{"compound": "Mg2HgS3", "space_group": "Fdd2, No. 43", "system": "magnesium-site iron, site 8a at 0 0 0", "method": "r2SCAN with HSE06 band edges", "ZPL position for hole capture by a center of charge 0 [eV]": 1.54, "Franck–Condon relaxation energy on hole trapping by the 0 charge state [eV]": 0.35, "average vibrational quantum for hole capture by a center of charge 0 [meV]": 34, "lower bound on the Huang–Rhys factor S for hole capture in charge state 0": 10.1, "classical energy barrier for hole capture by multiphonon emission at charge 0 [eV]": 1.02, "peak photon energy emitted if hole capture by the 0 charge state is radiative [eV]": 1.19}
{"compound": "ZrGeO4", "space_group": "I41/a", "system": "neutral O vacancy, O-rich", "method": "r2SCAN meta-GGA", "E_form [eV]": 4.40}